{"formula": "TiPdGe", "sg": "P-62m", "case": "(10-10) surface, 13.2 Å film", "xc": "r²SCAN", "workfunction [eV]": 4.39}
{"formula": "TaAsP", "sg": "C2/m", "case": "(100) surface, 11.9 Å film", "xc": "GGA-PBEsol", "workfunction [eV]": 4.72}
{"formula": "orthorhombic RhTe2 (100)", "sg": "Pnnm", "case": "8.1 Å thick layer", "xc": "GGA-PBEsol", "workfunction [eV]": 4.64}
{"formula": "NbWS4", "case": "2D form", "xc": "LDA", "workfunction [eV]": 6.11}
{"formula": "D019 WIr3 (0001)", "case": "6.6 Å thick layer", "xc": "r²SCAN", "workfunction [eV]": 5.45}
{"formula": "Ba2CuO3", "case": "(001) slab, approximately 13 Å thick, indexed in the ordered unit cell, with Pb on the outermost Ba sites", "xc": "GGA-PBEsol", "workfunction [eV]": 3.77}
{"formula": "MgCuAl2", "sg": "Cmcm", "case": "(001) surface, 14.2 Å film", "xc": "GGA-PBEsol", "workfunction [eV]": 4.28}
{"formula": "tetragonal RhNiAl2 (110)", "sg": "P4/mmm", "case": "8.3 Å thick layer", "xc": "r²SCAN", "workfunction [eV]": 4.83}
{"formula": "monoclinic PdNiGeSi (010)", "sg": "P2_1/m", "case": "5.2 Å thick layer", "xc": "GGA-PBE", "workfunction [eV]": 4.51}
{"formula": "inverse Heusler Mn2RuSi (110)", "sg": "F-43m", "case": "8.1 Å thick layer", "xc": "r²SCAN", "remark": "doubtful", "workfunction [eV]": 4.67}
{"formula": "CsCl-type LaHg (110)", "sg": "Pm-3m", "case": "13.8 Å thick layer", "xc": "r²SCAN", "workfunction [eV]": 3.18}
{"formula": "löllingite-type RuAs2 (100)", "case": "10.9 Å thick layer", "xc": "LDA", "workfunction [eV]": 5.02}